Calculated properties

PbO2 (space group P-3m1, #164) by HSE06+D3 => ΔEf -0.64 eV/atom [measured: PbO2 (P42/mnm): formation enthalpy = -66.1 kcal/mol (298 K)]
CrCoNaF6 (space group Pc, #7) by DFT (PBE) => ΔEf -2.37 eV/atom
Fe2AsO8P (space group C2, #5) by r2SCAN+U => ΔEf -1.83 eV/atom
LuPbRbF6 (space group Pc, #7) by DFT (PBE) => ΔEf -3.19 eV/atom
NiTa2C (space group P4/nmm, #129) by DFT (r2SCAN) => ΔEf -0.45 eV/atom
HfScAcBaO6 (space group R3, #146) by hybrid DFT (HSE06) => ΔEf -3.53 eV/atom
FeCoNaO3 (space group Cc, #9) by DFT (r2SCAN) => ΔEf -1.55 eV/atom
ordered Hf0.5Zr0.5Ni (space group Pmma, #51) by DFT (r2SCAN) => ΔEf -0.48 eV/atom
FeLaN2 (space group I-42d, #122) by DFT (r2SCAN) => ΔEf -0.77 eV/atom
IrReTa (space group P63/mmc, #194) by DFT (r2SCAN) => ΔEf -0.27 eV/atom
MnPbO3 (space group Pnma, #62) by r2SCAN+U => ΔEf -1.57 eV/atom
NbSiO4 (space group I41/amd, #141) by DFT (PBE) => ΔEf -2.51 eV/atom
TlSbS2 (space group C2/c) by r2SCAN+rVV10 => ΔEf -0.40 eV/atom
ordered Cs0.5Rb1.5Se (space group P-4m2, #115) by DFT (r2SCAN) => ΔEf -1.26 eV/atom
Ni4Cu3LiO8 (space group C2/m, #12) by DFT (r2SCAN) => ΔEf -1.06 eV/atom
Mg3SiS4Br2 (space group P21) by DFT (r2SCAN) => ΔEf -1.42 eV/atom
ZnAu4Pm (space group F-43m, #216) by DFT (r2SCAN) => ΔEf -0.41 eV/atom
CoLi2GeS4 (space group Pc, #7) by DFT (r2SCAN) => ΔEf -0.91 eV/atom
TlLiTe (space group Cmcm, #63) by r2SCAN+rVV10 => ΔEf -0.72 eV/atom
Cs5At4Cl (space group P4/mmm, #123) by r2SCAN+rVV10 => ΔEf -1.74 eV/atom
CoNiB (space group Fmmm) by DFT (r2SCAN) => ΔEf -0.22 eV/atom
ThSbAs (space group P4/nmm, #129) by r2SCAN+rVV10 => ΔEf -1.17 eV/atom
Cs2Os2O9 (space group Cm) by DFT (r2SCAN) => ΔEf -1.31 eV/atom
CoNiH2 (space group R-3m) by DFT (r2SCAN) => ΔEf 0.06 eV/atom